Simulation summary

With DFT (PBEsol), we obtain for the (1 0 0) surface of MnIr2Co in I-4m2 (3.6 Å film) a density of electronic states g(E) within roughly 0.2 eV on either side of the Fermi level of 1.418 states/eV per atom, a spin polarization near the Fermi level of -26.76 % and a largest single-site spin moment (m_max) of 3.691 μB. Calculations on the (1 0 0) surface of VPt4Pd2 in C2/m (8.6 Å film) with DFT (PBEsol) yield a density of electronic states g(E) within roughly 0.2 eV on either side of the Fermi level of 1.163 states/eV per atom. With HISS, we obtain for the (0 0 1) surface of Mg5Pt2 in C2/c (3.7 Å film) (remark: doubtful) a density of electronic states g(E) within roughly 0.2 eV on either side of the Fermi level of 0.388 states/eV per atom. With optB86b-vdW, we obtain for the (001) surface of Ru5AuGa6 in Immm (19.1 Å film) a density of electronic states g(E) within roughly 0.2 eV on either side of the Fermi level of 0.606 states/eV per atom. Calculations on the (100) surface of Zr2InAl in I-4m2 (6.2 Å film) with DFT (r2SCAN) yield a density of electronic states g(E) within roughly 0.2 eV on either side of the Fermi level of 0.934 states/eV per atom. With TM, we obtain for the (10-10) surface of TaRh3 in P6_3/mmc (9.5 Å film) (remark: doubtful) a density of electronic states g(E) within roughly 0.2 eV on either side of the Fermi level of 0.800 states/eV per atom. Calculations on the (0 1 0) surface of Ta2Rh3 in Fdd2 (13.1 Å film) with HSE12s yield a density of electronic states g(E) within roughly 0.2 eV on either side of the Fermi level of 0.626 states/eV per atom. Calculations on the (10-10) surface of CaVGe3 in P6_3/mmc (5.3 Å film) with DFT (PBEsol) (remark: doubtful) yield a density of electronic states g(E) within roughly 0.2 eV on either side of the Fermi level of 0.415 states/eV per atom. With hybrid DFT (HSE06), we obtain for the (10-10) surface of RhIn2 in P-62m (6.4 Å film) (remark: doubtful) a density of electronic states g(E) within roughly 0.2 eV on either side of the Fermi level of 0.552 states/eV per atom. Calculations on the (10-10) surface of Ti6Pb2O in P-3m1 (5.1 Å film) with DFT (r2SCAN) yield a density of electronic states g(E) within roughly 0.2 eV on either side of the Fermi level of 1.196 states/eV per atom. Calculations on a (101) film of LaPdBi2 (about 8 Å thick (on the ordered crystal's own axes)) with HSE12 yield a density of electronic states g(E) within roughly 0.2 eV on either side of the Fermi level of 0.441 states/eV per atom. With DFT (PBEsol), we obtain for the (0 1 0) surface of Y2Rh2In in Immm (8.7 Å film) a density of electronic states g(E) within roughly 0.2 eV on either side of the Fermi level of 0.757 states/eV per atom. Calculations on the (1 1 0) surface of BaYPt2 in P4/mmm (7.5 Å film) with MS-PBEl (remark: doubtful) yield a density of electronic states g(E) within roughly 0.2 eV on either side of the Fermi level of 0.541 states/eV per atom. Calculations on a (010)-oriented film of TaWSi (about 9 Å thick ({100} on the underlying tetragonal axes), with Zr for the outermost Ta) with DFT (r2SCAN) yield a density of electronic states g(E) within roughly 0.2 eV on either side of the Fermi level of 0.781 states/eV per atom. With hybrid DFT (HSE06), we obtain for the (1 0 1) surface of Zr4NbGa3 in I4/mcm (9.4 Å film) a density of electronic states g(E) within roughly 0.2 eV on either side of the Fermi level of 0.700 states/eV per atom. With DFT (r2SCAN), we obtain for LaAuGaAl2 in Imm2 a density of electronic states g(E) within roughly 0.2 eV on either side of the Fermi level of 0.248 states/eV per atom. Calculations on a (010)-oriented film of Ti3V2C5 (about 8 Å thick) with DFT-LDA yield a density of electronic states g(E) within roughly 0.2 eV on either side of the Fermi level of 0.276 states/eV per atom. Calculations on the (010) surface of Mg2La3Au3Sn in Amm2 (19.6 Å film) with DFT (r2SCAN) yield a density of electronic states g(E) within roughly 0.2 eV on either side of the Fermi level of 0.688 states/eV per atom. With DFT (PBEsol), we obtain for the (0 1 0) surface of CrNiP in Pnma (7.0 Å film) (remark: not the ground state) a density of electronic states g(E) within roughly 0.2 eV on either side of the Fermi level of 0.780 states/eV per atom, a spin polarization near the Fermi level of 15.17 % and a largest single-site spin moment (m_max) of 2.851 μB. With hybrid DFT (HSE06), we obtain for a (110) film of NiAlP (about 12 Å thick (on the ordered crystal's own axes), with Ga for the outermost Al) a density of electronic states g(E) within roughly 0.2 eV on either side of the Fermi level of 0.189 states/eV per atom. Calculations on a nanosheet of MnS5F in P1 (1 layer) with DFT-LDA yield a density of electronic states g(E) within roughly 0.2 eV on either side of the Fermi level of 0.299 states/eV per atom, a spin polarization near the Fermi level of 21.66 % and a largest single-site spin moment (m_max) of 4.002 μB. Calculations on the (10-11) surface of AlB2-type ZrB2 (8.6 Å film) with hybrid DFT (HSE06) yield a density of electronic states g(E) within roughly 0.2 eV on either side of the Fermi level of 0.164 states/eV per atom. Calculations on a (10-10)-oriented film of AuGa (about 10 Å thick) with DFT-LDA yield a density of electronic states g(E) within roughly 0.2 eV on either side of the Fermi level of 0.429 states/eV per atom. With r2SCAN+SOC, we obtain for the (0 1 0) surface of Ca3Pt4Si2 in C2/m (4.2 Å film) a density of electronic states g(E) within roughly 0.2 eV on either side of the Fermi level of 0.446 states/eV per atom.